DFT (LDA) gives Pb$_2$Si$_3$C$_3$Sn$_2$ (R3m) a formation energy from the elements of 0.35 eV atom⁻¹. PET-MAD-S 1.6 (machine-learned potential) predicts that PbBPF10 (P-62m) has a formation energy from the elements of -2.90 eV atom⁻¹. DFT-r2SCAN gives ordered AgAl$_{0.5}$Ga$_{0.5}$Se$_2$ (I-4) a formation energy from the elements of -0.64 eV atom⁻¹. DFT-PBEsol predicts that Zn3SeTe2 (Immm) has a formation energy from the elements of -0.23 eV atom⁻¹. PET-MAD-S 1.6 (machine-learned potential) gives VReIrPt (Pmm2) a formation energy from the elements of -0.41 eV atom⁻¹. PET-OMat-S (machine-learned potential) predicts that ZrNiAuIn (P4mm) has a formation energy from the elements of -0.35 eV atom⁻¹. r2SCAN+rVV10 gives MnFePd$_3$Ni$_3$ (Pmmm) (remark: doubtful: it includes the strain energy of another functional's geometry) a formation energy from the elements of -0.21 eV atom⁻¹. SevenNet-0 (machine-learned potential) predicts that alpha-gallium orthoarsenate has a formation energy from the elements of -1.51 eV atom⁻¹. Experimentally, GaAsO4 (P3121) has a formation enthalpy of -240.6 kcal/mol (298 K). optB86b-vdW predicts that an atomically thin sheet of SnGeRhVS$_6$ (remark: doubtful: it includes the strain energy of another functional's geometry) has a formation energy from the elements of -0.51 eV atom⁻¹. PET-OMat-S (machine-learned potential) gives Pd3Ru2PtSi3 (Amm2) a formation energy from the elements of -0.53 eV atom⁻¹. PET-OMat-S+D3(BJ) (machine-learned potential) predicts that AuAlSSe (Pmm2) has a formation energy from the elements of -0.31 eV atom⁻¹. PET-OMAD-S+D3(BJ) (machine-learned potential) predicts that ZrSi3C4 (R3m) has a formation energy from the elements of -0.10 eV atom⁻¹.